{"formula": "Na3LiI4", "sg": "Cmmm", "case": "substitutional Zn on the Na site (Zn(Na)) (site 2 of 2), on 1 of 12 sublattice sites", "xc": "r2SCAN meta-GGA", "total magnetic moment per cell [μ_B]": 1, "largest on-site spin moment [μ_B]": 0.522}
{"formula": "MgFeAlO4", "sg": "Imma", "case": "neutral antisite Al on the Mg sublattice (Al(Mg)), 28 atoms per supercell", "xc": "DFT (PBEsol)", "remark": "doubtful", "total magnetic moment per cell [μ_B]": 0.001, "largest on-site spin moment [μ_B]": 3.853}
{"formula": "CrSbSe", "sg": "P213", "case": "neutral Sb vacancy, 24-atom cell", "xc": "r2SCAN meta-GGA", "total magnetic moment per cell [μ_B]": 25, "largest on-site spin moment [μ_B]": 3.415}
{"formula": "O1-NiO2", "case": "substitutional Br on the O site (Br(O)), Br doping level: 5.56%", "xc": "rev-vdW-DF2", "total magnetic moment per cell [μ_B]": 0.997, "largest on-site spin moment [μ_B]": 0.172}
{"formula": "SrBe2PAs", "sg": "I4mm", "case": "neutral Be vacancy, 25-atom cell", "xc": "PBEsol+D3(BJ)", "remark": "doubtful", "total magnetic moment per cell [μ_B]": 0.000}
{"formula": "Ba3SrTa2O9", "sg": "P63/m", "case": "neutral Ta vacancy, 30-atom cell", "xc": "DFT-LDA", "remark": "doubtful: the cell, or its vacuum, may be too small for this result", "total magnetic moment per cell [μ_B]": 1.001, "largest on-site spin moment [μ_B]": 0.369}
{"formula": "Ag2CdP2S6", "case": "neutral P-on-S antisite in a sheet, 33-atom cell", "xc": "r2SCAN+D4", "total magnetic moment per cell [μ_B]": 1, "largest on-site spin moment [μ_B]": 0.333}
{"formula": "In3GaN4", "sg": "P-4m2", "case": "substitutional Pb on the Ga site (Pb(Ga)), on 1 of 8 sublattice sites", "xc": "HSE12s", "remark": "doubtful", "total magnetic moment per cell [μ_B]": 1}